First-principles data

## monoclinic HfO2, indium-on-hafnium substitution neighboring the lithium interstitial, charge -1, spin 1/2, about C1 symmetry, nucleus: Hf with 7 O at 2.08 to 2.24 Å, 3.23 Å from the atom with the most spin
DD-PBE0 on HSE06 geometries results
remark: hardly checked against measurements for such a metal; this charge is never the stable one; the orbital term is left out, and may be large; the isotropic part lacks core polarization
A_iso(¹⁷⁷Hf): -17.9 MHz
¹⁷⁷Hf anisotropic hyperfine parameter b (A∥ = a + 2b): 5.36 MHz